Computed values

At the r2SCAN with HSE06 band edges level, interstitial H (H_i) in Cu2MgSiTeSe3 (Cm) (in the growth limit that most favours this defect) shows a defect formation energy at the valence band maximum (q = +1) of 1.11 eV and a defect formation energy at the valence band maximum (q = -1) of 2.37 eV.
At the r2SCAN with HSE06 band edges level, interstitial O (O_i) in thoreaulite (SnTa2O6) (in the growth limit that most favours this defect) (remark: further charges may be stable) shows a defect formation energy at the valence band maximum (q = 0) of 2.13 eV and a defect formation energy at the valence band maximum (q = -2) of 5.29 eV.
According to r2SCAN with HSE06 band edges, interstitial N (N_i) in CaMg2N2 (P-3m1) (in the growth limit that most favours this defect) has a defect formation energy at the valence band maximum (q = -3) of 11.43 eV.
At the r2SCAN with HSE06 band edges level, C on O's site in LiScO2 (I41/amd) (in the growth that favours it most) shows a defect formation energy at the valence band maximum (q = +4) of -6.90 eV, a defect formation energy at the valence band maximum (q = +3) of -4.12 eV, a defect formation energy at the valence band maximum (q = +1) of 1.13 eV, a defect formation energy at the valence band maximum (q = 0) of 3.83 eV, a defect formation energy at the valence band maximum (q = -1) of 7.03 eV and a defect formation energy at the valence band maximum (q = -2) of 10.80 eV.